monoclinic WO3 (P21/c), on the r2SCAN structure
functional: an optimally tuned hybrid with spin-orbit coupling
computed band gap: 3.21 eV
observed: band gap = 2.6 eV (bulk)

InF₃ (indium fluoride) (R3̄c), on the r2SCAN structure
functional: PBEsol with ACBN0's U's
computed band gap: 8.16 eV
observed: band gap = 8.2 eV